Computed values

* platinum zirconium silicide Pt2ZrSi (#63): r²SCAN shear modulus of elasticity 88.5 GPa, Young's modulus 234 GPa, Poisson ratio (ν) 0.32, ρ 13.1 g/cc, hydrostatic bulk modulus 215 GPa, universal elastic anisotropy (AU) 0.21
* Pd-Ag compound PdAg2 (#139): r²SCAN Pd 4d contribution to N(EF) in states per eV per Pd atom 0.44, Ag 4d contribution to N(EF) in states per eV per Ag atom 0.052
* NaHF2 (#58): r2SCAN shifted to the HSE06 gap absorption threshold for vertical transitions at α = 1 μm⁻¹ 9.52 eV, calculated E_onset − Eg 0.02 eV, absorption threshold for vertical transitions at α = 10 μm⁻¹ 9.96 eV, α at 589 nm (direct transitions only) 0.00 per μm, maximum theoretical PV efficiency for a 0.5-micrometer-thick absorber (direct absorption only) 0.0 %
* Sr-Ga compound Sr2Ga (#12): r²SCAN avg. Bader charge (Sr) 0.98 e, avg. Bader charge (Ga) -1.97 e
* rubidium copper thorium sulfide Rb2Cu2ThS4 (#12): r²SCAN effective mass of holes in the b direction 0.50 m0, a-axis hole mass mh,a 4.2 m0
* Sr2GeSbTe5 (Cmc21): r2SCAN+rVV10 Te 5p contribution to N(EF) in states per eV per Te atom 0.18
* francium manganese hydride Fr2MnH5 (#107): r²SCAN first-neighbor distance r(Mn–H) 1.67 Å, first-neighbor distance r(Fr–H) 3.24 Å
* francium ytterbium manganese selenide FrYbMnSe3 (#63): r2SCAN+rVV10 magnitude of the spin contribution to the ytterbium magnetic moment in the presence of SOC 0.47 μB, magnitude of the spin contribution to the manganese magnetic moment in the presence of SOC 4.07 μB, total spin moment (SOC included) 4.10 μB per formula unit